DFT results

Calculations on substitutional carbon on the arsenic site neighboring substitutional carbon on the arsenic site in CuAu-type InGaAs2 (ordered phase of the alloy, minimum-energy defect configuration at each q) with HSE (remark: the pair may not be bound; a charge isn't stable at this strain; not checked against measurements) yield a shift of the defect formation energy on +1.5% hydrostatic volume change, q = -2, Fermi level pinned at the valence band maximum of 342 meV and a change in defect formation energy at +2% biaxial strain in the (001) plane for charge state -2, with the Fermi level at the VBM of 540 meV. Calculations on hydrogen at an interstitial site neighboring a vacancy on the tellurium sublattice in zinc-blende cadmium telluride (space group F-43m, cubic) (most stable configuration of each charge state) with HSE (remark: the pair may not be bound; not checked against measurements) yield a shift of the defect formation energy on +1.5% hydrostatic volume change, q = +3, Fermi level pinned at the valence band maximum of -235 meV, an E_f(ε) − E_f(0) for charge state q = +3 with EF at the VBM, biaxial strain ε = +2% in the (001) plane, most favorable orientation of 16 meV, a change in defect formation energy at -1% strain under uniaxial stress along [110] for charge state +3, most favorable orientation, Fermi level at the VBM of 159 meV and a change in defect formation energy at +1% strain under uniaxial stress along [110] for charge state +3, most favorable orientation, Fermi level at the VBM of 5 meV.